Within SCAN+rVV10, the Se_Cu defect in copper aluminate (CuAl2O4) (No. 141) (site fraction 1/4) is found to have an electronic density of states near the Fermi level (within about 0.4 eV) of 0.257 states/eV per atom, a spin polarization near the Fermi level of -78.37 %, a M_tot per cell of 1.003 μB and a largest atomic spin magnetic moment of 0.314 μB.